Calculated properties

Task: estimate the DFT (r2SCAN) result for Ba2CaWN4 (space group Fddd) (at 300 K).
Answer: Λ_median of heat-carrying phonons 1.4 nm, v_median of heat-carrying phonons 1.7 km/s and median lifetime of heat-carrying phonons 1.3 ps

Q: What does HSE06 + SOC give for BaYCuTe3 (space group Cmcm)?
A: The thermoelectric power of the undoped crystal at 600 K is 4 μV/K.

Task: estimate the DFT (r2SCAN) result for HfMn4Al8 (space group #139).
Answer: θCW 21 K

Q: What does DFT (r2SCAN) give for Y2SiO4Se (space group #57)?
A: The m*_pol (electron) is 5.4 m_0.

Task: estimate the DFT (r2SCAN) result for Zr2Co2Ir (space group #71).
Answer: main component Vzz of the EFG tensor at Ir 22.0 ×10²¹ V/m², EFG asymmetry parameter η at the Ir site 0.60, absolute value of the nuclear quadrupole coupling constant of iridium 433 MHz and maximum iridium nuclear quadrupole resonance (NQR) frequency 229 MHz

Task: estimate the r2SCAN with HSE06 band edges result for a vanadium antisite on the Zn site in alpha-Zn2V2O7 (space group #15).
Answer: (0/+1) level's depth below the conduction band minimum 0.81 eV

Q: What does r2SCAN+rVV10 give for AlP(110) with a Ge(110) overlayer (remark: this method missed its lab check)?
A: The conduction band offset ΔEc (positive if lower in the substrate) is 0.14 eV.

Task: estimate the r2SCAN with HSE06 band edges result for Mg on Ca's site in CaF2 (space group Pnma) (in the growth that favours it most) (remark: further charges may be stable).
Answer: ΔHf (EF = E_VBM + Eg/2) 0.81 eV

Q: What does DFT (r2SCAN) give for Ta2Co2Zn (space group #127) (remark: The state that began with all its spins parallel has moments of quite other sizes, and lies 27 meV per spin above this order in r2SCAN, which is far less than in the model. So its spins don't follow the model, and none of these values can be relied on)?
A: The mean Co spin magnetic moment including the spin polarization it induces is 0.42 μ_B.

Task: estimate the DFT (r2SCAN) result for LaHfGa (space group #129).
Answer: critical temperature for antiferromagnetic order 120 K and θCW 153 K

Task: estimate the DFT (r2SCAN) result for the 193Ir Mössbauer spectrum of Sc2Ir (space group #227).
Answer: quadrupole splitting (QS) at the Ir site 0.23 mm/s, main component Vzz of the EFG tensor at Ir 1.46 ×10²¹ V/m² and EFG asymmetry parameter η at the Ir site 0.00

Task: estimate the DFT (r2SCAN) result for Mg5Au3In (space group #193).
Answer: main component Vzz of the EFG tensor at Au -10.8 ×10²¹ V/m², EFG asymmetry parameter η at the Au site 0.99, absolute value of the nuclear quadrupole coupling constant of gold 143 MHz and maximum gold nuclear quadrupole resonance (NQR) frequency 82.2 MHz

Q: What does DFT (r2SCAN) give for CeIrH3 (space group Cmcm)?
A: The main component Vzz of the EFG tensor at Ir is 19.8 ×10²¹ V/m², the EFG asymmetry parameter η at the Ir site is 0.08, the absolute value of the nuclear quadrupole coupling constant of iridium is 391 MHz and the maximum iridium nuclear quadrupole resonance (NQR) frequency is 196 MHz.

Q: What does r2SCAN + SOC give for V6Mn5Ru (space group Immm)?
A: The μ_orb of Ru (spins ∥ c) is 0.034 μ_B and the Ru orbital magnetic moment (spin quantization axis along a) is 0.034 μ_B.

Q: What does DFT (r2SCAN) give for AuZn (space group #141)?
A: The main component Vzz of the EFG tensor at Au is -11.5 ×10²¹ V/m², the EFG asymmetry parameter η at the Au site is 0.00, the absolute value of the nuclear quadrupole coupling constant of gold is 152 MHz and the maximum gold nuclear quadrupole resonance (NQR) frequency is 75.8 MHz.

Task: estimate the r2SCAN+U+rVV10 result for Rb2Cu2NiCl6 (space group #2).
Answer: hole effective mass mh* at 3° from [010] 2.8 m_0, hole mass 20° off [10−1] 16 m_0 and hole mass 15° off [1−11] 27 m_0

Q: What does DFT (r2SCAN) give for BaSr2In (space group #99)?
A: The main component Vzz of the EFG tensor at Ba is -4.34 ×10²¹ V/m², the EFG asymmetry parameter η at the Ba site is 0.00, the absolute value of the nuclear quadrupole coupling constant of barium is 24.7 MHz, the maximum barium nuclear quadrupole resonance (NQR) frequency is 12.4 MHz, the main component Vzz of the EFG tensor at In is -7.32 ×10²¹ V/m² and the EFG asymmetry parameter η at the In site is 0.00.

Q: What does r2SCAN + SOC give for MoNiP2 (space group P63/mmc) (remark: The undoped crystal's own electrons and holes change the coefficient by 10 μV/K or more up to 10²¹ per cm³ at 300 K, up to 10²¹ at 600 K and up to 10²¹ at 900 K, and the second set's often at heavier doping and lower temperature too. Those values, of which some even have their sign reversed, hang on the overlap, and on giving electrons and holes the same relaxation time. r2SCAN can close a real gap. HSE06 gives these bands no gap)?
A: The undoped Seebeck coefficient at 300 K in the density-of-states scattering model is 6 μV/K.

Q: What does DFT (r2SCAN) give for Ba3Sr2Pt (space group #71)?
A: The atomic volume is 53 Å³ per atom.

Q: What does DFT (r2SCAN) give for the 193Ir Mössbauer spectrum of CoNiIr (space group C2/m)?
A: The quadrupole splitting (QS) at the Ir site is -1.16 mm/s, the main component Vzz of the EFG tensor at Ir is -7.18 ×10²¹ V/m² and the EFG asymmetry parameter η at the Ir site is 0.51.

Q: What does DFT (r2SCAN) give for YIr2GaB (space group Cmcm)?
A: The main component Vzz of the EFG tensor at Ir is -18.4 ×10²¹ V/m², the EFG asymmetry parameter η at the Ir site is 0.12, the absolute value of the nuclear quadrupole coupling constant of iridium is 363 MHz and the maximum iridium nuclear quadrupole resonance (NQR) frequency is 182 MHz.

Task: estimate the r2SCAN + SOC result for Sc2Mn2Co15 (space group #166).
Answer: magnetic anisotropy energy density 0.68 MJ/m³, magnetic anisotropy energy (MAE) 0.058 meV per magnetic atom, anisotropy field 1.1 T, dimensionless magnetic hardness (κ) 0.59 and theoretical maximum energy product 480 kJ/m³

Q: What does r2SCAN with HSE06's shift give for amorphous Ge13Te87 (remark: a learned potential made the glass; this method failed a lab check: Tauc gap, between like materials)?
A: The theoretical Tauc gap energy ET is 0.593 eV.

Task: estimate the DFT (r2SCAN) result for N-vacancy-assisted migration of N-site C in orthorhombic Si2N2O (q = 0) (remark: Of the many placings with an O atom on a site of N, only 15 close ones were among the starts; Another path has a saddle only 0.10 eV above this one's top, with an r2SCAN gap of just 0.7 eV; Another path has a saddle only 0.19 eV above this one's top, with an r2SCAN gap of just 0.2 eV).
Answer: migration barrier Em in the [0 0 1] direction 5.52 eV, upper bound on the migration barrier in the (1 0 0) plane 5.62 eV and migration barrier ΔEm in all three dimensions (upper limit) 7.83 eV